First-principles data

Q: What does mTASK give for Pb3STe2 (Immm) (+3% biaxial strain in the (010) plane)?
A: The hole eff. mass (directional harmonic avg.) is 0.162 mₑ.

Q: What does r2SCAN give for K5AuBi2 (R-3m, #166) (remark: doubtful)?
A: The hole eff. mass (directional harmonic avg.) is 0.773 mₑ.

Task: estimate the PBEsol result for B7NP6 (I-4m2, #119) ((001) in-plane biaxial strain of +3%, no out-of-plane cell relaxation).
Answer: hole eff. mass (directional harmonic avg.) 0.338 mₑ, E(ε) − E(0) 25.30 meV atom⁻¹ and average in-plane stress (tensile positive) 12.05 GPa

Q: What does optB88-vdW give for S2As2O9 (P21/c) (at 2 GPa) (remark: doubtful)?
A: The hole eff. mass (directional harmonic avg.) is 2.314 mₑ.